At the r2SCAN level, BaCaAu4 (space group P6/mmm) shows a nearest-neighbour spacing d(Au–Au) of 2.75 Å, a NN Ca–Au separation of 3.19 Å and a NN Ba–Au separation of 3.56 Å. According to r2SCAN, HfTi2P (space group Cmcm, orthorhombic) has a NN Ti–P separation of 2.52 Å and a NN Hf–P separation of 2.71 Å.